Task: estimate the r2SCANh result for NaAgTe [#194].
Answer: calculated E$_{g}$^dir 1.238 eV

Task: estimate the DFT (PBEsol) result for InSc$_{2}$Zr [#123].
Answer: Debye temperature Θ$_{D}$ from the average sound velocity 334.3 K

Q: What does SG4 give for Ag$_{2}$SnF$_{6}$ [#162]?
A: The mean atomic volume is 15.5 Å^3/atom.

Q: What does AM05 give for Hg4SnGe3S4 [P3m1] (remark: doubtful: it includes the strain energy of another functional's geometry)?
A: The E$_{form}$ is -0.09 eV per atom.

Q: What does DFT (PBEsol) give for YTi$_{3}$Al$_{8}$ [#160]?
A: The E$_{form}$ is -0.35 eV per atom.

Task: estimate the r2SCAN meta-GGA result for FeIr$_{2}$Al$_{3}$ [#123].
Answer: E$_{form}$ -0.77 eV per atom

Task: estimate the r2SCAN meta-GGA result for ZrTi$_{2}$W [#123].
Answer: near-Fermi-level density of states (DOS, window half-width ≈ 0.2 eV) 1.487 states/eV per atom, Fermi velocity averaged over the Fermi surface 2.977 10⁵ m/s, isotropically averaged Drude plasma energy 4.975 eV, ab-plane unscreened plasma frequency 5.416 eV, free-carrier plasma energy in the c direction 3.947 eV and orientationally averaged ρλ figure of merit 6.830 10⁻¹⁶ Ω m²

Task: estimate the N12 result for In2AlP2As [P3m1].
Answer: frequency of the lowest Γ-point optical mode (negative values denote imaginary frequencies) 52.15 cm^-1